Calculated properties

HSE06 gives S on O's site next to W on Hf's site in monoclinic HfO2 (space group P21/c) (charge 0, spin 1, on the O site with 3 Hf at a mean 2.08 Å, about C1 symmetry, nucleus: Hf with 6 O at 2.03 to 2.34 Å and 1 S at 2.39 Å, 4.4 Å from the atom with the most spin) (remark: hardly checked against measurements for such a metal; the isotropic part lacks core polarization) a ¹⁷⁷Hf isotropic hyperfine parameter a_iso of 11.2 MHz and a ¹⁷⁷Hf anisotropic hyperfine parameter b (A∥ = a + 2b) of 0.79 MHz.
rev-vdW-DF2 gives the band of the rock of CH3 bonded to N (mixed with the antisymmetric deformation of CH3 bonded to N; the highest in wavenumber of 3 such; 3 modes per cell) at the reacting site after the step La-O-H* + Hf(NMe2)4 → La-O-Hf(NMe2)3* + HNMe2 (earlier: LaCp3 binds at O-H and loses Cp as CpH, then H2O replaces the grafted group's Cp with OH, releasing CpH (twice)) on α-cristobalite SiO2(101) with a single-silanol density of 4.9 nm⁻² (in-plane cell area of 1.6 nm²) (remark: not checked against measurements; other bonds also changed, which the equation doesn't show; the product may have lower forms) a surface-normal component of the infrared intensity per cell of 7.3 km/mol.
r2SCAN on r2SCAN+rVV10 geometries gives a C atom (in C3H9AlN; bonded to 3 H and N; one of 3 alike) of reacted AlH3(NMe3) (split into C3H11AlN (on Ir and O) and H (on Ir)) on (2×2)-O_fcc/Ir(111) at θ_O = 0.25 (surface coverage 0.98 nm⁻²) (remark: other products may be lower) a ground-state Bader charge of C of 0.24 e and a full span of initial-state C 1s XPS shifts within the set of like atoms (highest − lowest) of 0.09 eV.
r2SCAN on HSE06 geometries predicts that Ge on Al's site next to Hf on Al's site in alpha-Al2O3 (space group R-3c) (charge -1, spin 1/2, about C3 symmetry, nucleus: O with 3 Al at 1.81 to 1.91 Å and 1 Ge at 2.01 Å, 2.01 Å from the atom with the most spin, mean of 3 alike) has a ¹⁷O nuclear quadrupole coupling e²Qq/h of -1.84 MHz and a ∫(ρ↑ − ρ↓) dV over the atom's Voronoi cell of 0.065 electrons.